ZrCo<sub>2</sub>Ni<sub>4</sub> (I4/mmm, #139), (101) surface, slab thickness = 7.3 Å
functional: DFT-HSE06
net magnetic moment μ: 0.82 μB per atom

MnRh<sub>2</sub>Pd<sub>6</sub> (C2/m, #12)
functional: DFT (LDA)
remark: not the ground state
net magnetic moment μ: 0.37 μB per atom

Ta3Fe8Sn (R3m)
functional: DFT-r2SCAN
net magnetic moment μ: 1.29 μB per atom

Pt<sub>2</sub>Pd<sub>2</sub>Sn, (100) surface slab, ~9 Å slab cut parallel to {100} of the tetragonal parent structure, with Ni occupying the outermost Pd sites
functional: DFT-PBEsol
net magnetic moment μ: 0.09 μB per atom

YMnPdSi<sub>2</sub> (I-4m2, #119), (100) surface, slab thickness = 4.0 Å
functional: optB88-vdW
net magnetic moment μ: 0.72 μB per atom

NaGdSe<sub>2</sub> (R-3m, #166), (11-20) surface, slab thickness = 4.1 Å
functional: PBEsol+D3(BJ)+U+SOC
net magnetic moment μ: 1.74 μB per atom

SrRuIrO<sub>6</sub> (P312, #149)
functional: DFT-r2SCAN
remark: doubtful
net magnetic moment μ: 0.11 μB per atom

FrCrSe<sub>2</sub> (R3m, #160)
functional: DFT-HSE06
net magnetic moment μ: 0.75 μB per atom

CrPd<sub>4</sub>, (001) surface slab, approximately 8 Å thick, with Ta on the outermost Cr sites
functional: DFT-r2SCAN
net magnetic moment μ: 0.42 μB per atom

MgHg2MnTe4 (P-4m2)
functional: DFT-r2SCAN
net magnetic moment μ: 0.62 μB per atom

Y3Co2Ni (P4/mmm), (110) surface, 9.4 Å film
functional: HSE12s
net magnetic moment μ: 0.57 μB per atom

CoPt<sub>5</sub>Ni<sub>4</sub> (P4/mmm, #123), (110) surface, slab thickness = 3.8 Å
functional: DFT-r2SCAN
net magnetic moment μ: 0.87 μB per atom